First-principles data

K2MnCl4Br2 (space group I4/mmm), +2.4% uniaxial strain along [001], other dimensions held | DFT (r2SCAN) | net moment 0.33 μB per atom
LiMnS2 (space group C2/m, #12), under 6 GPa pressure | DFT (PBEsol) | net moment 0.00 μB per atom
LaFeAl2O6 (space group P4/mmm) | AM05 (remark: not the ground state) | net moment 0.50 μB per atom
CsMnVF6 (space group P312, #149) | EV93 | net moment 0.78 μB per atom
MnAu2Ag6 (space group P-1), +2% uniaxial strain along [100] | hybrid DFT (HSE06) | net moment 0.51 μB per atom
Ti2FePtCo2Al2 (space group P-4m2, #115) | WC | net moment 0.12 μB per atom
NbCo2Cu (space group I4/mmm, #139), at the lattice parameters of MoCo2Cu | hybrid DFT (HSE06) | net moment 0.42 μB per atom
Na2ScRuO6 (space group P4/mmm, #123), P4/mmm ordering, 33% unlike pairs | DFT (PBEsol) | net moment 0.03 μB per atom